DFT results

mu-Co7Nb6 was studied in PBEsol+DMFT, where its largest screened d-shell local moment in the paramagnetic phase equals 0.386 Bohr magnetons, its largest unscreened (instantaneous) d-shell local moment equals 1.751 Bohr magnetons and its quasiparticle mass renormalisation equals 1.330.
Within DFT (PBEsol), Zn3Ni4Fe (space group P4/mmm) (biaxially strained by +2% in the (001) plane, cell otherwise fixed) is found to have an energy difference ΔE with respect to the unstrained lattice of 8.965 meV/atom and an average in-plane stress (σ_xx + σ_yy)/2 (tensile > 0) of 6.458 GPa.